Task: estimate the CCSD(T)//ωB97X-D3(BJ) result for the gas-phase dissociative electron attachment e⁻ + SbMe3 → SbMe2⁻ + CH3 (remark: not checked against measurements).
Answer: thermodynamic threshold energy at 0 K 1.60 eV

Task: estimate the r2SCAN+rVV10//rev-vdW-DF2 result for Al(CH3)ClI adsorbed on Al-terminated γ-TiAl(110) (remark: the same calculation in rev-vdW-DF2 missed its lab check on binding energies; some starts fell apart, so it may be short-lived; the slab's lower magnetic state isn't used).
Answer: adsorption Gibbs free energy ΔG_ads(T, p) at T = 200 °C and p = 10 Pa, harmonic approximation -0.58 eV, adsorption Gibbs free energy ΔG_ads(T, p) at T = 300 °C and p = 10 Pa, harmonic approximation -0.30 eV and adsorption Gibbs free energy ΔG_ads(T, p) at T = 400 °C and p = 10 Pa, harmonic approximation -0.03 eV

Task: estimate the HSE06 on r2SCAN+rVV10 geometries result for 5-layer WS2 with AbA BcB AbA BaB AbA stacking (sites lettered from the bottom, anions in capitals) (remark: not checked against measurements).
Answer: theoretical band gap 1.69 eV

Task: estimate the transition-state theory on r2SCAN+rVV10 result for Ir/graphene (single adatom) (remark: this method missed its lab check on barriers).
Answer: adatom hop rate per path along the easy diffusion direction at 25 °C 3.9e+10 s⁻¹

Task: estimate the r2SCAN+rVV10 result for the reaction HfCp2Cl2 → Hf(C5H5)2Cl* + Cl* (HfCp2Cl2 = dichlorobis(cyclopentadienyl)hafnium) at a full inhibitor layer of acetic acid (bound by AcOH → C2H3O2* + ½ H2; 7.6 per nm²) on clean Ru(0001) surface (1.57 nm² cell) (remark: not checked against measurements; a surface atom is drawn up, over an unknown barrier; an inhibitor lifts off the surface, over an unknown barrier; from a constrained structure, not a true saddle; includes a rearrangement of the surface; the inhibitors move aside, over an unknown barrier).
Answer: saddle-point energy relative to the isolated reactants 3.93 eV, E_a from the adsorbed state 4.40 eV and TS energy on the inhibited surface relative to that on the uninhibited surface, each at its best site 6.18 eV

Q: What does LAK give for N at O's lattice site in an m-ZrO2(010) stack between TiN(001) electrodes, excess O 5.5 nm⁻² (10.0 Å from the electrode's outer plane at interface 1, in the monoclinic ZrO2, at a site bonded to 3 Zr, 9.2×10¹³ per cm²) (remark: one site in one model)?
A: The charge state adopted at the electrode's Fermi energy is -1 e, the number of electrons the electrode gains from the defect, from Bader analysis is -0.35 and the net Bader charge of the N atom is -1.64 e.

Task: estimate the PBEsol ΔSCF on r2SCAN+rVV10 geometries result for a C atom (in CH3Zn; bonded to 3 H and Zn) of reacted ZnMe2 (split into CH3Zn (on O) and CH3 (on In)) on pristine surface of amorphous InGaZnO4 (coverage 0.86 per nm²) (remark: its lab check passed, but had no case like this; one small patch, and a learned potential made the glass; other products may be lower).
Answer: C 1s core-electron binding energy (CEBE) from the adsorbate-free substrate's vacuum level on a scale anchored to one measured line 288.89 eV

Q: What does r2SCAN+rVV10//rev-vdW-DF2 give for the dissociation step *WO(C2H4)Cl3 → *WOCl3 + *C2H4 on the (110) facet of W (remark: this method puts whole depositions too far uphill; a bond is so stretched that an adsorbate may be little more than its pieces)?
A: The reaction energy for separately adsorbed reactants and products is -0.93 eV.

Task: estimate the DLPNO-CCSD(T)/CBS//B3LYP-D4 plus ωB97M-V/SMD solvation result for Si-Si bond cleavage in Si(OH)F2-SiH3 (a cluster model of silicon) by OH⁻ in aqueous solution (3 further explicit waters, etchant at 1 mol/L, an alternative to the lowest path found, associative path) (remark: this method missed its lab check).
Answer: Gibbs energy of activation at 25 °C taken as the largest increase from the reactants or any preceding minimum 60.1 kJ mol⁻¹

Task: estimate the HSE06 result for O_i point defect near the interface of a-Al2O3 on a-InGa3Zn2O8 (1.2 Å into the amorphous Al2O3 from interface 2, bonded to 1 Ga + 1 O + 1 Zn at charge +2, bonded to 2 Al + 1 Zn at charge -2) (remark: one site in one model; the glass itself may hold the carrier; not converged with the cell's size; its depth differs with its charge; this method missed its lab check).
Answer: E(+1/0) − E_V, with E_V of amorphous InGa3Zn2O8 0.51 eV, E_C − E_t (+1/0, a-InGa3Zn2O8) 2.35 eV, E(+1/0) − E_V, with E_V of amorphous Al2O3 0.16 eV and E_C − E_t (+1/0, a-Al2O3) 5.28 eV

Q: What does r²SCAN give for an H atom (neighbours Zn at 1.75 Å (which has 4 O); nearest O at 2.31 and 2.40 Å) with the most spin in its sphere at interstitial H (charge 0; as H on metal; nearest metals Zn at 1.7 Å, Ga at 2.8 Å, Ga at 2.8 Å, Zn at 3.0 Å and Zn at 3.1 Å) in a-InGaZnO (In:Ga:Zn = 1:3:2) (remark: a learned potential made the glass; the structure isn't a minimum in HSE06; this form is never the stable one in HSE06)?
A: The s-channel spin population in the atom's projector augmented-wave sphere is 0.270 electrons.

Q: What does PBEsol give for a S monomer on Cu(111) (remark: not checked against measurements)?
A: The E_ad, free-atom reference (negative for exothermic adsorption) is -4.782 eV.

Task: estimate the ωB97X-D3(BJ) result for gaseous WCl4Br⁺ (singlet, cation of: bromotetrachlorotungsten).
Answer: zero-point vibrational energy 0.189 eV, lowest harmonic vibrational frequency 41 1/cm and highest ν_harm 467 1/cm

Task: estimate the r2SCAN+rVV10 result for a free-standing (011) film of 12 cation layers cut from polar orthorhombic (Pca21) ZrO2 (polar axis c, with 1 × (F⁻ added on the positive face and O replaced by F on the negative face) per 38 Å² cell) (remark: not checked against measurements; the k-mesh can miss a band edge).
Answer: ionization potential of the positively poled surface 8.16 eV, IP (P⁻ surface) 6.08 eV, depth of the conduction band minimum below the vacuum level of the positive polar face 4.36 eV, electron affinity of the negative polar surface 2.27 eV and theoretical band gap (counting any surface states) 3.81 eV

Q: What does PBEsol on r2SCAN geometries give for interstitial O (2.0 Å into the amorphous HfO2 from the electrode's outer plane; nearest its centre are O at 0.0 Å, Ti at 2.0 Å and Hf at 2.1 Å) in a stack of a-HfO2/a-SiO2 between TiN(001) electrodes with 1.7 extra O atoms per nm² (remark: atoms' shifts narrowly missed their lab check; one small model of the interface; includes a wider rearrangement of the stack; atoms move off their sites)?
A: The initial-state Ti 2p binding energy shift due to the defect, for a single atom 2.0 Å from the defect centre is 0.41 eV, the change in Hf 4f binding energy on introducing the defect (initial-state model, single atom, lower in value of 2 kinds of site 2.1 Å from the defect centre) is -0.25 eV, the defect-induced Hf 4f BE shift without final-state effects (one atom 2.1 Å from the defect center, higher signed value of the 2 site types there) is 0.11 eV, the initial-state O 1s binding energy shift due to the defect, for a single atom 2.6 Å from the defect centre is -0.22 eV, the initial-state N 1s binding energy shift due to the defect, for a single atom 2.7 Å from the defect centre is -0.43 eV and the initial-state N 1s binding energy shift due to the defect, for a single atom 2.8 Å from the defect centre is -0.12 eV.

Q: What does r2SCAN+rVV10 give for BCl3 adsorbed on amorphous Al2O3 film surface with an areal OH density of 7.2/nm² (1.11 nm² cell) (remark: includes a surface proton's move; one patch of a glass that a learned potential made; the slab has a lower form)?
A: The supercell dipole moment change due to adsorption, positive when the positive end points to the vacuum is -0.51 e Å, the ZPE correction to E_ads is 0.09 eV and the entropy of adsorption in the harmonic approximation at 250 °C and 1 bar is -174 J/(mol K).

Task: estimate the r2SCAN+rVV10 result for polar orthorhombic (Pca21) HfO2 with La on 6.25% of the cation sites and compensating vacancies on 1.56% of the O sites (stress-free, one quasi-random Hf30La2O63 cell, single domain, axis 1 the long one and 3 along the polarization as counted from fluorite) (remark: not checked against measurements).
Answer: elastic modulus C44 92 GPa, elastic modulus C55 85 GPa and elastic modulus C66 120 GPa

Q: What does B2GP-PLYP-D3(BJ)//ωB97X-D3(BJ) give for gaseous NbO2Cl (name: chlorodioxoniobium) (remark: not checked against measurements)?
A: The IE_ad is 10.88 eV, the EA_v is 2.11 eV, the AEA is 2.33 eV and the anion VDE is 2.40 eV.

Task: estimate the LDA result for Ruddlesden-Popper-type Ca3Zr2O7 ((001) film at -2% biaxial strain, space group Cmc21, the ideal Ruddlesden-Popper cell's axes a ≤ b) (remark: the same calculation in r2SCAN+rVV10 missed its lab check; r2SCAN+rVV10 missed a lab check of how strain shifts anatase's soft mode).
Answer: wavenumber of the soft transverse optical phonon polarised along a 88 1/cm, soft-mode frequency (E ∥ b) 88 1/cm, soft-mode frequency ω_s in the c direction 73 1/cm, fractional soft-mode contribution to ε_ion along a 0.21, fractional soft-mode contribution to ε_ion along b 0.21 and Δε_soft/ε_ion along c 0.53

Task: estimate the TASK on r2SCAN geometries result for a 3C-SiC crystal (F-43m) with 1.8×10²¹ boron atoms per cubic centimeter incorporated on 3.7% of its carbon sites (periodic array of neutral dopants, at the undoped r2SCAN lattice, no spin-orbit coupling) (remark: not checked against measurements).
Answer: theoretical E_g (undoped host) 1.990 eV

Q: What does CCSD(T)//ωB97X-D3(BJ) give for I⁻ formation via the gas-phase ion-pair process IrI + e → I⁻ + Ir⁺ + e (remark: not checked against measurements; a ground state's spin is unsure)?
A: The thermodynamic threshold energy at 0 K is 8.29 eV.

Task: estimate the harmonic transition-state theory on RPBE//rev-vdW-DF2 result for the reaction H2* → 2 H* on Mo(110) precovered with 2.9 (CH3)3CN per nm² (1.75 nm² cell).
Answer: log10 of the backward rate constant in site⁻¹ s⁻¹ at 300 °C and unit coverages 3.7 and log10 of the reactive sticking coefficient at 300 °C, neglecting site blocking by the layer -1.1

Task: estimate the r2SCAN+rVV10 with PBEsol's Born charges and ε∞ result for Ruddlesden-Popper-type Ca2ZrO4 ((001) film at +2% biaxial strain, space group Pbca, the ideal Ruddlesden-Popper cell's axes a ≤ b, single domain at 0 K and fixed strain) (remark: not checked against measurements).
Answer: secant permittivity along the film normal between ±1 MV/cm 13.8, induced out-of-plane polarisation at a field of 1 MV/cm 1.14 μC cm⁻² and dielectric energy storage density under a field of 1 MV/cm perpendicular to the film 0.56 J/cm³

Task: estimate the r2SCAN+rVV10 result for one W atom on free-standing single-layer 1H-MoS2 with 2 S vacancies at nearest separation across the two faces, at +2% (tensile) biaxial strain (at the transition state for passing through).
Answer: sheet deformation energy 3.09 eV

Q: What does ωB97M-V//PBE0-D3(BJ) give for the gas-phase reaction Cu(acac)2 + NH3 → Cu(NH2)(acac) + Hacac (acac: acetylacetonato) (remark: not checked against measurements)?
A: The ΔH(298 K) of reaction is 108.4 kJ mol⁻¹, the Gibbs free energy of reaction at 298 K and 1 bar is 92 kJ mol⁻¹, the Gibbs free energy of reaction at 500 K and 1 bar is 80 kJ mol⁻¹ and the Gibbs free energy of reaction at 700 K and 1 bar is 67 kJ mol⁻¹.

Task: estimate the (RPA+rSE)@PBEsol//r2SCAN+rVV10 result for the reaction HCl(g) → HCl(surface, split or whole) on surface obtained by adsorbing 0.6 HCl per nm² on the bare (111) face of bixbyite-structured In2O3 (1.78 nm² cell) (remark: not checked against measurements).
Answer: average ΔE of reaction over the coverage range from zero to the present coverage -2.49 eV

Q: What does HISS + one-dimensional multiphonon theory with HSE06 coupling give for an interstitial Ni atom (Ni_{i}) in 4H-SiC (space group No. 186) (net spin 2 μB at charge +2 and 1 μB at charge +1, in a metastable form at charge +1) (remark: such values missed their lab check badly, and real capture can be far faster)?
A: The hole trapping cross-section at 300 K, direct multiphonon mechanism, trap charge +1 before capture is 5.1e-17 cm².

Q: What does PBE0-D3(BJ)//ωB97X-D3(BJ) give for the gas-phase dissociative ionization e⁻ + SbOCl → SbO⁺ + Cl + 2 e⁻ (remark: not checked against measurements)?
A: The thermodynamic threshold energy at 0 K is 11.63 eV.

Q: What does r2SCAN with semicore states give for an In atom (bonded to 5 O at 2.09 to 2.19 Å) in a-InGaZnO (In:Ga:Zn = 1:1:2) (defect-free, quenched sample 5) (remark: such values missed their lab check, which had only other elements; a learned potential made the glass)?
A: The ¹¹⁵In quadrupolar coupling constant C_Q is 236 MHz.

Task: estimate the r2SCAN on HSE06 geometries result for Sn-site Ti (TiSn) in rutile SnO2 (space group No. 136) (charge +1, spin 1/2, about C2v symmetry, nucleus: Sn with 6 O at 2.06 to 2.09 Å, 4.2 Å from the atom with the most spin, mean of 4 alike).
Answer: atomic spin population (Voronoi partitioning) -0.001 electrons

Task: estimate the r2SCAN + Boltzmann transport result for Ru2Si (space group Pnma) (remark: this method missed its lab check; the mean free path is too short for Boltzmann transport to be reliable).
Answer: a-axis electron mean free path at 295 K, ρλ/ρ_ph 2.73 nm, b-axis electron mean free path at 295 K, ρλ/ρ_ph 3.53 nm, c-axis electron mean free path at 295 K, ρλ/ρ_ph 3.09 nm, a-axis electron mean free path at 295 K (current-weighted average) 3.20 nm, electron mean free path along [010], weighted by contribution to the current, at 295 K 4.16 nm and electron mean free path along [001], weighted by contribution to the current, at 295 K 3.55 nm

Q: What does rev-vdW-DF2 give for AlMe2Cl on the (110) face of bare Nb (coverage 0.81 per nm², reacted: split into AlCH3 (on Nb), CH3 (on Nb) and Cl (on Nb), 1 Al-C and 1 Al-Cl bonds opened) (remark: the same calculation in r2SCAN+rVV10 missed its lab check; counts from the monomer, though the vapour can be largely dimers; other products may be lower)?
A: The reactive chemisorption energy, gas-phase reference (negative = exothermic) is -3.16 eV.